Computed values

Q: What does r2SCAN give for CsAlSiO4 (F-43m, #216)?
A: The D_calc is 3.57 g/cm^3, the decomposition energy (negative if stable) is 48 meV/atom and the cohesive energy of the solid is 5.88 eV atom⁻¹.

Task: estimate the HSE06, with the vacuum from r2SCAN+rVV10 result for vacancy-ordered double perovskite Cs2ZrBr6(111) surface (against: CdTe).
Answer: HSE06 depth of the valence band maximum below the vacuum level 6.95 eV and EA (HSE06) 3.11 eV

Q: What does r2SCAN give for NiRhAs (P4/nmm, #129)?
A: The calculated E_g is 0.0 eV.

Q: What does r2SCAN give for Pt3CuB (P3m1, #156)?
A: The volume per atom is 13 Å³/atom.